Calculated properties

1. adsorbed WO₂Cl₂ on W(110): rev-vdW-DF2 (remark: a pose with a barely broken bond is lower; some starts fell apart, so it may be short-lived) shortest bond from adsorbate W to surface W 2.44 Å, shortest bond from adsorbate Cl to surface W 2.57 Å, shortest bond from adsorbate O to surface W 1.98 Å, longest W-Cl bond length within the adsorbate 2.77 Å, longest W-O bond length within the adsorbate 1.87 Å
2. polar orthorhombic (Pca21) HfO2 with uncompensated vacancies on 3.12% of the O sites, (001) film at -2% biaxial strain, Hf32O62 cell, single domain, axis 1 the long one and 3 along the polarization as counted from fluorite: r2SCAN meta-GGA (remark: not checked against measurements) elastic constant C44 100 GPa, elastic constant C55 105 GPa, elastic constant C66 155 GPa
3. gas-phase dissociative ionization e⁻ + ZnEtBr → ZnBr + C2H5⁺ + 2 e⁻: B2GP-PLYP-D3(BJ)//ωB97X-D3(BJ) (remark: not checked against measurements) thermochemical threshold energy at 0 K 10.92 eV
4. dissociation of adsorbed NH₃ into adsorbed NH₂ and H on O-precovered Mo(110) (8.0 O atoms per nm²), slab cell with a surface area of 1.12 nm²: RPBE//rev-vdW-DF2 (remark: any barrier to entering the layer is left out) energy of the transition state relative to the gas-phase reactant 0.53 eV
5. Zn-for-B substitution in a suspended h-BN monolayer: rev-vdW-DF2 (remark: such values missed their lab check) transition level above valence band (+1/0) -0.46 eV, transition level relative to the vacuum level (+1/0) -6.43 eV, transition level above valence band (0/-1) 1.38 eV, transition level relative to the vacuum level (0/-1) -4.59 eV
6. NiAl (Pm-3m), step along [001] on the (110) surface, unreconstructed, one layer high, from the vicinal (210) surface with terraces 6.1 Å wide, lowest-energy edge termination in PBEsol at midway chemical potentials, whose least coordinated atom is Al with 8 neighbours, with 0.5 more Al atoms per period than the crystal and its terraces would have: r2SCAN+rVV10 on rescaled PBEsol geometries (remark: such dipoles came out smaller than the few measured ones) step dipole moment per period (positive if it lowers the work function) 0.229 D
7. bare TiN(100) surface, reaction Ru(EtCp)2 → C14H17Ru* + H* (by C-H scission, on the surface's metal atoms; Ru(EtCp)2 = bis(ethylcyclopentadienyl)ruthenium) at a full inhibitor layer of butylamine (bound by BuNH2 → C4H10N* + ½ H2; 5.6 per nm²), in-plane cell area 1.78 nm²: r2SCAN+rVV10 (remark: not checked against measurements; a higher saddle may lie on the way; from a constrained structure, not a true saddle; other bonds change too) transition-state energy (relative to the separated reactants) 2.33 eV, shift of the transition-state energy by the inhibitor (inhibited less uninhibited surface, each at its best site) 2.01 eV
8. polar o-ZrO₂ with 6.25% of the cations replaced by Al and 1.56% of the O sites left vacant as compensation, (111) film, -1% biaxial strain, Zr₃₀Al₂O₆₃ SQS cell, homogeneous polarization switching via Pbcm with O crossing the cation planes: HSE06 on r2SCAN+rVV10 geometries (remark: the polar phase is strongly distorted) computed band gap (at the transition state) 4.89 eV
9. cubic diamond (carbon), Cl_C defect, energetically preferred configuration in each charge state: HSE06 hybrid DFT (remark: the spin is unsure) transition level above the valence band top at a hydrostatic volume change of -1.5% (+1/0) 2.730 eV, transition level above the valence band top at a hydrostatic volume change of +1.5% (+1/0) 2.665 eV, transition level above the valence band top at -2% biaxial strain in the (001) plane in the most favourable orientation (+1/0) 2.677 eV, transition level above the valence band top at +2% biaxial strain in the (001) plane in the most favourable orientation (+1/0) 2.367 eV, transition level above the valence band top at -1% strain under uniaxial stress along [110] in the most favourable orientation (+1/0) 2.714 eV, transition level above the valence band top at +1% strain under uniaxial stress along [110] in the most favourable orientation (+1/0) 2.573 eV
10. a-InGaZnO₄ at a low density of 5.53 g/cm³, Ga atom (bonded to 4 O at 1.81 to 1.89 Å), defect-free, melt-quenched sample 5: r2SCAN with semicore states (remark: such values missed their lab check; a learned potential made the glass) quadrupole coupling C_Q of ⁷¹Ga -17.3 MHz
11. CF₂CF₂CFO⁺ (rearranged) + F + 2e⁻ channel in the electron ionization of gas-phase C₂F₅COF, parent molecule: pentafluoropropionyl fluoride: r2SCAN-D4//ωB97X-D3(BJ) thermochemical threshold energy at 0 K 14.04 eV
12. beta-trisilicon tetranitride, V_N defect, charge +1, on the N site with 3 Si at 1.73 Å, atom: Si with 3 N at 1.72 Å, 1.7 Å from the defect: PBEsol ΔSCF on r2SCAN geometries (remark: such values missed their lab check; the frozen core may make Si's shifts 10 to 20% too large) core-level Si 2p binding-energy shift (relative to the perfect crystal) 0.51 eV